First-principles data

MgSnC₂N₄ in R-3m, No. 166; DFT (PBEsol) (remark: without LO-TO splitting); highest optical phonon frequency at Γ 2188 cm⁻¹
Zr₄IrRh₃As₄ in P-43m, No. 215; PET-OMAD-S+D3(BJ) (machine-learned potential) (remark: without LO-TO splitting); highest optical phonon frequency at Γ 256 cm⁻¹
InAg2Sb in P4/mmm; DFT-LDA (remark: without LO-TO splitting); highest optical phonon frequency at Γ 156 cm⁻¹
TaCu in R-3m, No. 166; ADP (force field) (remark: doubtful: it relaxed to a cell whose proportions differ from the given one's by over 8%; without LO-TO splitting); highest optical phonon frequency at Γ 264 cm⁻¹
Fe₂Co₃PtNi₂ in Pmm2, No. 25; EAM (force field) (remark: without LO-TO splitting); highest optical phonon frequency at Γ 300 cm⁻¹
Mn₆CoNi₃ in P4mm, No. 99; SevenNet-l3i5 (machine-learned potential) (remark: without LO-TO splitting); highest optical phonon frequency at Γ 406 cm⁻¹
ScMn₂B₆ in Immm, No. 71; SevenNet-l3i5 (machine-learned potential) (remark: without LO-TO splitting); highest optical phonon frequency at Γ 1001 cm⁻¹
CuSn₂Bi in P2₁/m, No. 11; PET-OMat-S (machine-learned potential) (remark: doubtful; without LO-TO splitting); highest optical phonon frequency at Γ 123 cm⁻¹
WRu₆Si₅ in Cmmm, No. 65; DFT (PBEsol) (remark: without LO-TO splitting); highest optical phonon frequency at Γ 417 cm⁻¹
BaSrSbI in R3m, No. 160; rev-vdW-DF2 (remark: without LO-TO splitting); highest optical phonon frequency at Γ 127 cm⁻¹
CrTi₂HfN₄ in Cmmm, No. 65; PET-OMat-S (machine-learned potential) (remark: without LO-TO splitting); highest optical phonon frequency at Γ 615 cm⁻¹
Ta8Pt in I4/mmm; SevenNet-0 (machine-learned potential) (remark: without LO-TO splitting); highest optical phonon frequency at Γ 134 cm⁻¹